Computed values

We ran rVV10 on the point defect As_S (next to 3 Pt) in ZrPt₂S₂Se₄ (P3m1) (25% As) and found that its density of states N(E) averaged over approximately E_F ± 0.4 eV is 0.280 states/eV per atom.
When the point defect P_S (next to 1 Mo and 2 W) in SnW₂MoS₈ (Pmm2) (1 in 16) is calculated with vdW-DF-cx, the density of states N(E) averaged over approximately E_F ± 0.4 eV is 0.306 states/eV per atom.